bare TiN(100) surface, reaction SiMe3(NMe2) → C5H14NSi* + H* (by C-H scission, with the H going to the surface's N; SiMe3(NMe2) = (dimethylamino)trimethylsilane), lateral cell area: 1.16 nm² / r2SCAN+rVV10 / final-state (FS) bond length of the new H–N bond: 1.04 angstrom
zinc-blende BP (space group F-43m), O on P's site, neutral, 1 unpaired electron, 1e20 defects/cm³ / HSE06 (partly with r2SCAN force constants) + T-matrix and Boltzmann transport (remark: the same calculation in r2SCAN missed its lab check; leaves out scattering by the defect's spin or reorientation; from a small supercell, whose images affect the defect strongly) / κ_ph at T = 200 K: 415 W/(m K) / κ_ph at T = 400 K: 197 W/(m K) / κ_ph at T = 600 K: 138 W/(m K)